DFT results

nickel cobalt oxide (NiCoO3) (R-3, No. 148) by r²SCAN -> ρλ 31.2 10⁻¹⁶ Ω m², ρλ figure of merit along the optimum axis 29.4 10⁻¹⁶ Ω m², ρλ along the worst axis 35.6 10⁻¹⁶ Ω m², spin polarization of the current (negative for minority spin) 100 %
LaCr2Si2C (P4/mmm, No. 123) by r²SCAN -> ρλ 29.0 10⁻¹⁶ Ω m², ρλ figure of merit along the optimum axis 26.3 10⁻¹⁶ Ω m², ρλ along the worst axis 36.3 10⁻¹⁶ Ω m², spin polarization of the current (negative for minority spin) 0.00 %
Ba3Ru2TaO9 (P63/mmc) by r²SCAN -> ρλ 108.9 10⁻¹⁶ Ω m², ρλ figure of merit along the optimum axis 98.5 10⁻¹⁶ Ω m², ρλ along the worst axis 138.2 10⁻¹⁶ Ω m², spin polarization of the current (negative for minority spin) -96 %
Sc6SbSe5 (C2/m, No. 12) by r²SCAN -> ρλ 16.0 10⁻¹⁶ Ω m², ρλ figure of merit along the optimum axis 14.8 10⁻¹⁶ Ω m², ρλ along the worst axis 19.1 10⁻¹⁶ Ω m², spin polarization of the current (negative for minority spin) 0.00 %
Chevrel-phase Mo3Te4 by r2SCAN+rVV10 -> ρλ 81.1 10⁻¹⁶ Ω m², ρλ figure of merit along the optimum axis 69.8 10⁻¹⁶ Ω m², ρλ along the worst axis 119.9 10⁻¹⁶ Ω m², spin polarization of the current (negative for minority spin) 0.00 %
NiAs-type titanium monoantimonide by r²SCAN -> ρλ 18.0 10⁻¹⁶ Ω m², ρλ figure of merit along the optimum axis 10.2 10⁻¹⁶ Ω m², ρλ along the worst axis 29.0 10⁻¹⁶ Ω m², spin polarization of the current (negative for minority spin) 0.00 %
barium tantalum oxide (BaTaO3) (Pm-3m, No. 221) by r²SCAN -> ρλ 15.1 10⁻¹⁶ Ω m², ρλ figure of merit along the optimum axis 15.1 10⁻¹⁶ Ω m², ρλ along the worst axis 15.1 10⁻¹⁶ Ω m², spin polarization of the current (negative for minority spin) 0.00 %
Ti3P-type Ta3Si by r²SCAN -> ρλ 38.6 10⁻¹⁶ Ω m², ρλ figure of merit along the optimum axis 35.1 10⁻¹⁶ Ω m², ρλ along the worst axis 40.6 10⁻¹⁶ Ω m², spin polarization of the current (negative for minority spin) 0.00 %
SbTeSe4 (P2/m, No. 10) by r²SCAN -> ρλ 31.8 10⁻¹⁶ Ω m², ρλ figure of merit along the optimum axis 27.3 10⁻¹⁶ Ω m², ρλ along the worst axis 35.7 10⁻¹⁶ Ω m², spin polarization of the current (negative for minority spin) 0.00 %
hafnium silicide (Hf3Si2) (P4/mbm, No. 127) by r²SCAN -> ρλ 14.8 10⁻¹⁶ Ω m², ρλ figure of merit along the optimum axis 11.4 10⁻¹⁶ Ω m², ρλ along the worst axis 17.4 10⁻¹⁶ Ω m², spin polarization of the current (negative for minority spin) 0.00 %
1T'-tantalum(IV) telluride by r²SCAN -> ρλ 38.1 10⁻¹⁶ Ω m², ρλ figure of merit along the optimum axis 18.4 10⁻¹⁶ Ω m², ρλ along the worst axis 84.1 10⁻¹⁶ Ω m², spin polarization of the current (negative for minority spin) 0.00 %
Y5Si3H (P63/mcm, No. 193) by r²SCAN -> ρλ 32.2 10⁻¹⁶ Ω m², ρλ figure of merit along the optimum axis 21.3 10⁻¹⁶ Ω m², ρλ along the worst axis 43.4 10⁻¹⁶ Ω m², spin polarization of the current (negative for minority spin) 0.00 %